According to r2SCAN on HSE06 geometries, Mn in an interstitial position (Mn(i)) in diamond cubic elemental silicon (charge +1, spin 2, about C3v symmetry, nucleus: Si with 4 Si at 2.35 to 2.43 Å and 1 Mn at 2.40 Å, 2.4 Å from the atom with the most spin) has a N↑ − N↓ in the atom's Voronoi cell of 0.058 electrons.